First-principles data

We ran hybrid DFT (HSE06) on silver indium telluride (AgInTe$_2$) [I-42d] (-0.5% biaxial strain in the (100) plane) and found that its computed direct gap E$_g$,dir is 0.989 eV, its strain energy is 0.220 meV atom⁻¹ and its average of the two in-plane principal stresses (tension taken as positive) is -0.216 GPa. Measurements on unstrained AgInTe2 (I-42d) find a smallest direct gap of 1.12 eV (300 K, absorption).
When Ba$_2$UCdO$_6$ [Fm-3m] is calculated with MS1, the computed direct gap E$_g$,dir is 1.997 eV.
When Hf2TiRu [P4/mmm] (+1.5% biaxial strain in the (001) plane, other dimensions held) is calculated with TPSS, the density of states within about 0.2 eV of the Fermi energy is 1.339 states/eV per atom, the ⟨v$_F$⟩ is 2.839 10⁵ m/s, the strain energy is 7.516 meV atom⁻¹ and the average of the two in-plane principal stresses (tension taken as positive) is 4.904 GPa.
We ran SevenNet-l3i5 (machine-learned potential) on Sc$_2$FeAl$_4$Sn$_2$ [I4/mmm] and found that its elastic constant C$_{44}$ is 3.45 GPa, its ν (Hill average) is 0.392, its aggregate compressional wave velocity V$_P$ is 4.942 km s⁻¹, its v$_t$ (polycrystal) is 2.082 km s⁻¹ and its Debye temperature derived from elastic moduli is 261.9 K.